w-boron nitride was studied in GGA-PBEsol, where its lattice constant a equals 2.542 Å and its lattice constant c equals 4.205 Å. Experiment gives it a = 2.55, c = 4.213 Å (w-BN, 298 K, X-ray structural analysis).
A silver dopant on a nickel site (AgNi) in trinickel silicide [Pm-3m] (on 1 of 24 sublattice sites) was studied in GGA-PBEsol, where its lattice constant a equals 3.486 Å, its mean distance from the doped site to its 12 nearest neighbours equals 2.534 Å and its change in volume per atom equals 2.113 %.
Within PBE+D3(BJ), hafnium chloronitride [Pmmn] is found to have a lattice constant a of 3.476 Å, a lattice constant b of 4.120 Å and a lattice constant c of 8.020 Å.
Within GGA-PBEsol, TiSiN2O [Cc] is found to have a lattice constant a of 9.543 Å, a lattice constant b of 5.806 Å, a lattice constant c of 5.086 Å, a density of 2.828 g/cm³, a mean distance to the nearest neighbour of 1.710 Å and a β of the conventional cell of 90.10 °.
ZrSnSSe3 [P3m1] (biaxially strained by +2.4% in the (0001) plane) was studied in rev-vdW-DF2, where its lattice constant a equals 3.873 Å and its lattice constant c equals 11.98 Å.
An antimony dopant on a tungsten site (SbW) (next to 3 S, 2 Se and 1 Te) in W5S4Se2Te4 [Cm] (Sb doping level: 20%) was studied in r²SCAN+D3(BJ), where its lattice constant a equals 19.89 Å, its lattice constant b equals 3.422 Å, its lattice constant c equals 10.32 Å, its mean distance from the doped site to its 6 nearest neighbours equals 2.768 Å and its change in volume per atom equals 7.170 %.
An antimony dopant on a tellurium site (SbTe) in Ti3Se4Te2 [P-3m1] (on 1 of 8 sublattice sites) was studied in PBE+D3(BJ), where its lattice constant a equals 3.525 Å, its lattice constant c equals 18.24 Å, its mean distance from the doped site to its 3 nearest neighbours equals 2.808 Å and its change in volume per atom equals -0.722 %.
Within GGA-PBE, KYPt2P2 [Pmm2] is found to have a lattice constant a of 4.089 Å, a lattice constant b of 4.303 Å and a lattice constant c of 7.116 Å.
HfMoP2 [Imm2] was studied in GGA-PBE, where its lattice constant a equals 3.262 Å, its lattice constant b equals 3.425 Å, its lattice constant c equals 11.59 Å, its density equals 8.630 g/cm³, its mean distance to the nearest neighbour equals 2.508 Å and its shortest distance between two atoms equals 2.451 Å.
Within GGA-PBEsol, MgNiTi2O6 [R3] is found to have a lattice constant a of 5.019 Å and a lattice constant c of 13.75 Å.
Within GGA-PBE, PbSnTe2 [R-3m] is found to have a lattice constant a of 4.576 Å, a lattice constant c of 22.45 Å, a density of 7.109 g/cm³, a mean distance to the nearest neighbour of 3.221 Å and a shortest distance between two atoms of 3.203 Å.
Within r²SCAN, ordered Zr0.5Ti0.5N [P3m1] is found to have a lattice constant a of 3.069 Å and a lattice constant c of 5.305 Å.